{"compound": "Mg₂Cd₃SSe₄", "space_group": "R3m, #160", "system": "(11-20) facet, 4.2 Å film", "method": "HSE", "surface energy per unit area [J/m²]": 0.3}